Calculated properties

r2SCAN meta-GGA predicts that Nb4Co3Ir [I4/mmm] (-3% uniaxial strain along [110]) has an average volume per atom of 14.4 Å³/atom. r2SCANh gives AcSBr [P4/nmm] (-2.4% uniaxial strain along [001]) an average volume per atom of 31.6 Å³/atom. PET-MAD-S 1.6 (machine-learned potential) predicts that YFCl2 [C2/c] has an average volume per atom of 20.5 Å³/atom. optB86b-vdW gives YScIn2N4 [P-42m] an average volume per atom of 16.0 Å³/atom.